First-principles data

A random alloy of Zr0.875Ti0.125O2 in P21/c was studied in r2SCAN, where its mean nearest neighbour distances (Zr–O) equals 2.16 Å and its mean nearest neighbour distances (Ti–O) equals 2.09 Å. Within DD-RSH-CAM, a vacancy on the S sublattice (V_S) in La3NOS2 in C2/m (site multiplicity 4, Wyckoff letter i, coordinates 0.37, 0, 0.52) (remark: further charges may be stable) is found to have a transition level above valence band (+2/+1) of 2.00 eV, a transition level below conduction band (+2/+1) of 1.41 eV, a transition level above valence band (+1/0) of 2.91 eV and a transition level below conduction band (+1/0) of 0.50 eV. The (100) surface of Sc2V2O7 in P-1 (ending in half a plane of O over O and V) was studied in r2SCAN+U, where its outer atoms move out from slab middle (O) equals 0.09 Å. A neutral N vacancy in Hf12ZrN7 in R-3 (site 18f at 0.05 0.87 0.83, N-rich) was studied in r2SCAN, where its formation energy equals 3.7 eV. Within HSE06, the Sn–vacancy complex (Sn_Zn–V_O) in zincite (OZn) (remark: Sn_Zn–v_O(+4) may not be converged) is found to have a binding energy (positive if they attract) (Fermi level at the valence band's top) of -2.12 eV. Within r2SCAN with HSE06 band edges, the Sb self-interstitial (Sb_i) in orthorhombic O3Sb2 in Pccn (in the growth environment that most promotes this defect) is found to have a formation energy with Fermi level at valence band top (charge +3) of -2.49 eV, a formation energy with Fermi level at valence band top (charge +2) of -0.11 eV, a formation energy with Fermi level at valence band top (charge +1) of 1.31 eV, a formation energy with Fermi level at valence band top (charge 0) of 4.00 eV and a formation energy with Fermi level at valence band top (charge -1) of 5.70 eV. Within r2SCAN, a (100)-oriented surface of C15 Cr2Nb (top layer 2 Cr, then Nb and, on the other side, top layer Nb, then 2 Cr) is found to have a mean surface energy of 3.37 J/m² and a mean tensile surface stress averaged over directions of 3.4 N/m. A Fe interstitial (Fe_i) in galena (PbS) in Fm-3m (in the growth environment that most promotes this defect) was studied in r2SCAN+rVV10 with HSE06 band edges (remark: further charges may be stable), where its formation energy with Fermi level in mid gap equals 1.49 eV.